| formula | symmetry | case | functional | remark | average phonon-defect scattering rate at 2 THz due to the mass difference only [ns⁻¹] | average phonon-defect scattering rate at 3 THz due to the mass difference only [ns⁻¹] | average phonon-defect scattering rate at 4 THz due to the mass difference only [ns⁻¹] | average phonon-defect scattering rate at 6 THz due to the mass difference only [ns⁻¹] | average phonon-defect scattering rate at 8 THz due to the mass difference only [ns⁻¹] | average phonon-defect scattering rate at 12 THz due to the mass difference only [ns⁻¹] |
|---|---|---|---|---|---|---|---|---|---|---|
| 3C-SiC | F-43m, #216 | Fe replacing Si, charge +1, 1 unpaired electron, no free-carrier scattering, 1e20 defects/cm³ | r²SCAN + T-matrix and Boltzmann transport | this method missed its lab check on dopants that give free carriers; leaves out scattering by the defect's spin or reorientation | 0.070 | 0.42 | 1.7 | 21 | 100 | 41 |